{"formula": "beta-InSe", "sg": "P63/mmc, #194", "case": "2D slab, 1 layer", "xc": "HSE06@PBE", "E_vac − E_VBM [eV]": 6.44}
{"formula": "LaYTaNbO8", "sg": "C2", "xc": "PBE", "volume [Å³/atom]": 13.3}
{"formula": "ordered Sc2Se0.5Te2.5", "sg": "Cm, #8", "case": "2D slab, 1 layer", "xc": "rVV10", "heat of formation [eV atom⁻¹]": -1.03}
{"formula": "LuInAsCl", "case": "neutral point defect In_Lu in a sheet, 36-atom cell", "xc": "PBEsol", "remark": "doubtful", "electron affinity (EA) [eV]": 4.75}
{"formula": "C11b WSi2", "case": "point defect Ta_W, under -3.6% of biaxial strain in the (001) plane, 1 in 9", "xc": "WC", "DOS within ~0.4 eV of E_F [states/eV per atom]": 0.183}
{"formula": "PbSiGe2", "sg": "R3m, #160", "case": "point defect Bi_Pb, 1 in 7", "xc": "LDA", "substitution energy E_sub [eV]": 0.43}
{"formula": "Co2AgCu", "sg": "P1", "xc": "PBEsol", "DOS within ~0.4 eV of E_F [states/eV per atom]": 0.971, "spin polarization ratio near the Fermi energy [%]": -65.55, "largest local spin magnetic moment μ_spin [μB]": 1.665}
{"formula": "InGaAsSb", "sg": "Pm, #6", "case": "neutral point defect Ga_In (site 2 of 2), 32-atom cell, from the pure elements", "xc": "MS2", "remark": "doubtful: it includes the strain energy of another functional's geometry", "E_f [eV]": 0.01}
{"formula": "Bi3V3N8", "sg": "Pm", "case": "neutral V interstitial, 28-atom cell", "xc": "SCAN", "cell spin magnetic moment [μB]": 1, "largest local spin magnetic moment μ_spin [μB]": 0.523}
{"formula": "RhTe2", "sg": "Pnnm, #58", "case": "(100) face, 8.1 Å film", "xc": "PBE", "work function [eV]": 4.55}
{"formula": "MoRu", "sg": "Pm-3m, #221", "xc": "PBEsol", "net spin moment [μ_B/atom]": 0.25}
{"formula": "InBiSb2Se2Te4", "sg": "Pm", "xc": "PET-MAD-S 1.6+D3(BJ) (machine-learned potential)", "heat of formation [eV atom⁻¹]": -0.31}
{"formula": "WHfO4", "sg": "Pmn21, #31", "xc": "PET-MAD-S 1.6 (machine-learned potential)", "volume [Å³/atom]": 11.9}
{"formula": "Ge3C", "sg": "R3m, #160", "case": "(11-20) face, 5.5 Å film", "xc": "PBEsol", "work function [eV]": 4.67}
{"formula": "TiPdGe", "sg": "P-62m", "case": "(10-10) surface, 7.6 Å film", "xc": "PBEsol", "DOS within ~0.2 eV of E_F [states/eV per atom]": 0.797}
{"formula": "Hf4PdCd", "sg": "C2/m, #12", "case": "(100) face, 11.8 Å film", "xc": "PBE", "surface energy [J/m^2]": 2.65}
{"formula": "PbF2", "sg": "Fm-3m", "case": "Sb substituting for Pb, 1 in 8", "xc": "PBE", "remark": "doubtful: it includes the strain energy of another functional's geometry", "substitution energy E_sub [eV]": 2.72}
{"formula": "AsSbSTe2", "sg": "R3m", "case": "sheet, 3 layers", "xc": "PBE0@PBE", "E_vac − E_VBM [eV]": 5.01}
{"formula": "GaBN2", "sg": "P3m1, #156", "case": "(11-20) face, 7.2 Å film", "xc": "HSE06@PBE", "computed energy band gap [eV]": 3.29}
{"formula": "WSSe", "sg": "P3m1, #156", "case": "2D slab, 3 layers", "xc": "PBE+D3(BJ)", "mean nearest-neighbour distance [Å]": 2.454, "vertical distance between the top and bottom atoms [Å]": 15.77, "average spacing between adjacent layers [Å]": 6.251}
{"formula": "HfZrTiN3", "sg": "I4mm", "case": "neutral Hf vacancy, 30-atom cell", "xc": "PBEsol", "average outward breathing displacement of the defect's nearest neighbours [Å]": 0.100, "largest displacement of a host atom [Å]": 0.162}
{"formula": "NiAl", "case": "(110)-oriented slab, about 14 Å thick, with Pt for the outermost Al", "xc": "PBE", "work function [eV]": 5.16}
{"formula": "InAlPSb", "sg": "R3m, #160", "case": "neutral point defect V_Sb, 28-atom cell", "xc": "LDA", "average outward breathing displacement of the defect's nearest neighbours [Å]": -0.311, "largest displacement of a host atom [Å]": 0.660}
{"formula": "thenardite (Na2SO4)", "case": "(001) face, 9.3 Å film", "xc": "PET-OMat-S (machine-learned potential)", "surface energy [J/m^2]": 0.32}
{"formula": "zinc-blende GaAs", "case": "(110) face, 8.0 Å film", "xc": "r2SCAN", "mean nearest-neighbour distance [Å]": 2.434, "geometric slab thickness excluding atomic radii [Å]": 6.511, "closest atom–atom distance [Å]": 2.420}
{"formula": "A15 Mo3Pt", "sg": "Pm-3n, #223", "case": "neutral point defect V_Pt, 32-atom cell, Pt-rich", "xc": "PET-OMat-S (machine-learned potential)", "E_f [eV]": 3.49}
{"formula": "HgCd2SeTe2", "sg": "I-4m2, #119", "case": "(100) face, 9.2 Å film", "xc": "PBE", "mean nearest-neighbour distance [Å]": 2.736, "geometric slab thickness excluding atomic radii [Å]": 7.479, "closest atom–atom distance [Å]": 2.622}
{"formula": "ZrNiGe2", "sg": "Pmn21, #31", "xc": "PBEsol", "heat of formation [eV atom⁻¹]": -0.52}
{"formula": "ordered Hf0.75Zr0.25O2", "sg": "I-42m, #121", "case": "neutral point defect V_O (4-fold site), 24-atom cell, from the pure elements", "xc": "PBE", "remark": "doubtful: it includes the strain energy of another functional's geometry", "E_f [eV]": 5.95}
{"formula": "Pd2Ni2GeSi3", "sg": "Pm", "case": "neutral Si vacancy (site 3 of 3), 32-atom cell", "xc": "PBEsol", "DOS within ~0.4 eV of E_F [states/eV per atom]": 0.294}
{"formula": "TaSnS2", "sg": "P63/mmc, #194", "case": "neutral point defect V_Sn, 32-atom cell, from the pure elements", "xc": "PBEsol", "E_f [eV]": 0.97}
{"formula": "Li3PSe4", "sg": "I-42m, #121", "case": "(100) face, 8.9 Å film", "xc": "HSE06", "electron affinity (EA) [eV]": 3.92}